{"formula": "Ag at the Σ11 (332)[1-10] symmetric tilt grain boundary in bcc Mo", "case": "substituting for Mo 0.7 Å from the boundary plane, one solute atom per 0.93 nm²", "xc": "DFT (r2SCAN)", "remark": "this method missed its lab check", "segregation energy relative to a substitutional site in bulk Mo (negative = favorable segregation) [eV]": -1.02}